DFT-r2SCAN predicts that the (116) surface of Sr2Pd7ZnP3 (I-4m2, No. 119) has an E_surf of 1.04 J m-2.
r2SCAN+rVV10 gives Ho2RhCu (P21/m) a plasma frequency along the a axis of 3.48 eV, a ħω_p,b of 4.82 eV, a plasma frequency along the c axis of 4.26 eV and a maximum plasma frequency over all directions of 4.82 eV.
DFT-HSE06 predicts that MgHg4In2Te8 (I-4m2) has a calculated energy gap of 1.15 eV.
DFT-HSE06 predicts that GaAlS3 (Cc, No. 9) has a net magnetic moment μ of 0.00 μB/atom.
DFT-r2SCAN gives TiZn3Ga3 (R-3m, No. 166) a r2SCAN full-QHA average linear CTE at 300 K of 16.0 ppm/°C and a proportion of the positive part of the thermal expansion coefficient α at 300 K cancelled by phonons with Grüneisen parameter γ < 0, from the r2SCAN functional of 0.00 %.
DFT-r2SCAN predicts that Hf4N3 (C2/m, No. 12) has a calculated energy gap of 0.00 eV.
DFT-r2SCAN gives Na3BrCl2 (P-3m1, No. 164) a net magnetic moment μ of 0.00 μB/atom.
r2SCAN+rVV10 gives HgZn4Se5 (R3m, No. 160) a mass density of 6.02 g/cm3, an energy relative to competing phases of 24 meV atom⁻¹ and a cohesive energy of 2.79 eV/atom.
DFT-r2SCAN predicts that Cu16Fe7ScSn8Se32 (I-42m, No. 121) has a bulk modulus K of 63 GPa.
RPBE predicts that the (0001) surface of Nb2BS MAX phase has a H adsorption energy (RPBE) of -0.75 eV.
DFT-r2SCAN predicts that the (10-11) surface of V3AlC2 (P6_3/mmc, No. 194) has an E_surf of 2.39 J m-2.
DFT-PBEsol gives Pd4Ge (P-1, No. 2) a ΔH_f of -0.37 eV/atom.